At the r²SCAN level, wurtzite beryllium monoxide shows a distance from O to Be (the 3 nearest Be) of 1.64 Å, a stretching force constant between O and Be (the 3 nearest Be) of 5.0 eV/Å², a distance from O to Be (the 4th nearest Be) of 1.65 Å and a stretching force constant between O and Be (the 4th nearest Be) of 4.6 eV/Å².